Formula; Space group; System; Theory; Density of states within about 0.4 eV of the Fermi energy [states/eV per atom]
RhPdGa; I4mm; neutral antisite Pd on the Ga sublattice, 27 atoms/cell; r2SCAN; 0.715
TaAu4; I4/mmm; Ti substituting for Ta, 1 in 5; r2SCAN; 0.456